optB88-vdW predicts that a neutral Sn vacancy defect (VSn) (site 1 of 3) in ordered Sn$_{0.1875}$Si$_{0.8125}$ [No. 8] (32-atom cell, Si-rich) (remark: doubtful: it includes the strain energy of another functional's geometry) has a formation energy E$_{f}$ of 2.4 eV.